{"formula": "Cu2FeGeSe4", "sg": "Fmm2", "case": "Ga substituting for Ge, 1 in 4", "xc": "hybrid DFT (HSE06)", "total spin moment per cell [μB]": 0.033, "maximum atom-resolved spin moment [μB]": 3.419}
{"formula": "Cr₅Al", "sg": "Cmmm", "case": "Ge atom occupying an Al lattice site (Ge_Al), 1 in every 4 substituted", "xc": "DFT (r2SCAN)", "remark": "doubtful", "total spin moment per cell [μB]": 11.03, "maximum atom-resolved spin moment [μB]": 2.642}
{"formula": "SbBrCl₃", "sg": "P1", "case": "neutral Br vacancy (V_Br) (site 1 of 2), cell size N_atoms = 30", "xc": "DFT (LDA)", "total spin moment per cell [μB]": 1, "maximum atom-resolved spin moment [μB]": 0.243}
{"formula": "Cs3LaI6", "sg": "P42/m", "case": "Sr substituting for La, 1 in 4", "xc": "DFT (PBEsol)", "total spin moment per cell [μB]": 0.979, "maximum atom-resolved spin moment [μB]": 0.124}